Crystal  Space group  Method  Remark  Energy of mixing ΔE$_{mix}$ (reference states: Na$_{2}$PdAs$_{2}$ and Na$_{2}$PtAs$_{2}$, both in space group Cmcm) [meV atom⁻¹]
PtPdNa$_{4}$As$_{4}$  C2/m  DFT-r2SCAN  doubtful: it includes the strain energy of another functional's geometry  1.164